Calculated properties

HSE06 hybrid DFT run on Ca4HfN4 in P-1 finished: calculated min. direct gap = 2.28 eV, calculated SOC-corrected band gap = 2.14 eV
r2SCAN meta-GGA run on PaTc3B2 in P6/mmm finished: density ρ = 11.15 g/cc, decomposition energy ΔEd (compound minus competing phases) = 86 meV per atom, energy of cohesion = 6.62 eV/atom, electronic DOS g(EF) = 0.87 per eV per atom
r²SCAN+rVV10 run on MgAl6As4Se4 in I-42m finished: shear modulus μ = 31 GPa, Young modulus = 77 GPa
r²SCAN+rVV10 run on PbBi2(TeO6)(SeO4)2 in P-31c finished: atomic volume = 15.6 Å^3/atom
r2SCAN meta-GGA run on CaZnMoO5 in C2/m finished: density ρ = 3.47 g/cc, energy of cohesion = 5.26 eV/atom
r²SCAN+rVV10 run on CdIn4P4S (10-11) surface in R3m finished: specific surface energy = 1.03 J m⁻²
r2SCAN meta-GGA run on MgSn(BO3)2 in R-3 finished: calculated band gap = 4.68 eV
r2SCAN meta-GGA run on 9R-barium ruthenate finished: B0 = 120 GPa
r²SCAN+rVV10 run on AlRh2S4 in C2/m finished: density ρ = 5.26 g/cc, decomposition energy ΔEd (compound minus competing phases) = 129 meV per atom, energy of cohesion = 4.68 eV/atom, electronic DOS g(EF) = 0.30 per eV per atom
r2SCAN meta-GGA run on YHgHf2N2 in P63/mmc, (10-12) surface finished: work function Φ = 3.38 eV
DFT (PBEsol) run on rubidium niobate in R3m finished: magnetic moment = 0.00 Bohr magnetons per atom
r2SCAN meta-GGA run on IrGe2 in P2/m finished: density ρ = 11.11 g/cc, decomposition energy ΔEd (compound minus competing phases) = 28 meV per atom, energy of cohesion = 5.20 eV/atom, electronic DOS g(EF) = 0.24 per eV per atom